At the r²SCAN level, TlKF2 in P21/m, monoclinic shows an electron effective mass along the b axis of 0.32 m₀, a m_e* along c of 0.42 m₀ and an electron m* (∥ a) of 4.6 m₀.

At the r²SCAN level, SrLiAsS3 in P21/c, monoclinic shows an electron mass in a direction 17° away from the perpendicular to the b–c plane of 0.32 m₀, an electron effective mass along the b axis of 0.59 m₀ and a m_e* (17° from [001]) of 0.64 m₀.

At the r2SCAN+rVV10 level, Ag14Mg2Te9 in P-1 shows a m_e* at 9° from the (010) plane normal of 0.048 m₀, an effective electron mass at 18° to the [10−1] direction of 0.054 m₀ and an effective electron mass at 8° to the [101] direction of 0.13 m₀.

According to r²SCAN, ScNaSiS4 in P21/m, monoclinic has an electron effective mass along the b axis of 0.99 m₀, an electron effective mass in a direction tilted 2 degrees from the a axis of 1.4 m₀ and an electron effective mass along a direction 2° from the reciprocal axis c* of 22 m₀.

At the r2SCAN+rVV10 level, C6H5FN2O4 in Pc, monoclinic shows a m_e* along c of 1.8 m₀ and an electron effective mass along the b axis of 28 m₀.

At the r²SCAN level, ZrAsO4 in Cm, monoclinic shows an effective electron mass at 18° to the [10−1] direction of 0.83 m₀, an electron effective mass along the b axis of 0.97 m₀ and an effective mass of electrons in the [101] direction of 5.3 m₀.

At the r2SCAN+rVV10 level, MoCu2Se4 in P-42m, tetragonal shows an ab-plane effective electron mass of 1.4 m₀ and a m_e* along c of 0.70 m₀.

According to r2SCAN+U+rVV10, MnNaRb3Cl6 in R-3m, rhombohedral has an ab-plane effective electron mass of 0.46 m₀ and a m_e* along c of 0.50 m₀.

At the r²SCAN level, NaLiZn2F6 in C2/c shows a m_e* (2° from [001]) of 0.64 m₀ and an effective mass of electrons in the plane perpendicular to that direction of 0.69 m₀.

At the r2SCAN+rVV10 level, NbCuCs2S4 in Fddd, orthorhombic shows an electron m* (∥ a) of 1.3 m₀, an electron effective mass along the b axis of 4.0 m₀ and a m_e* along c of 5.4 m₀.

At the r2SCAN+rVV10 level, C16H14BrNO2 in P21, monoclinic shows an electron effective mass along the b axis of 2.0 m₀ and an electron m* (∥ a) of 12 m₀.

According to r²SCAN, RbCd(CO3)F in P-6c2 has an ab-plane effective electron mass of 0.54 m₀ and a m_e* along c of 0.64 m₀.

According to r²SCAN, TlFr2F5 in P4/mmm, tetragonal has an ab-plane effective electron mass of 0.95 m₀ and a m_e* along c of 0.66 m₀.

According to r2SCAN+rVV10, CuGdPbSe3 in Cmcm, orthorhombic has an electron m* (∥ a) of 0.54 m₀, an electron effective mass along the b axis of 0.54 m₀ and a m_e* along c of 5.5 m₀.

According to r2SCAN+rVV10, ULiBr2Cl4 in C2, monoclinic has an electron effective mass along the b axis of 32 m₀.

According to r²SCAN, SnTi3Ca4Si4O20 in P-1, triclinic has an electron effective mass in a direction tilted 18 degrees from the a axis of 3.5 m₀ and a m_e* at 19° from the (010) plane normal of 5.9 m₀.